Computed values

We ran r²SCAN on Ba incorporated on the Zn sublattice in Zn3MgSe4 [P-43m] (atomically ordered alloy) and found that its d_min(Ba–Se), q = +1 is 3.01 Å and its distance of the Ba atom from the lattice site, charge +1 is 0.44 Å.